{"formula": "Ru", "sg": "P63/mmc", "case": "randomly placed Re atoms on Ru sites, 6.2 per 100 lattice sites", "xc": "PBEsol", "typical spacing from one rhenium atom to the closest other rhenium atom [angstrom]": 3.59, "typical nearest-neighbor distance from Re to Ru [angstrom]": 2.63, "typical spacing from one ruthenium atom to the closest other ruthenium atom [angstrom]": 2.62}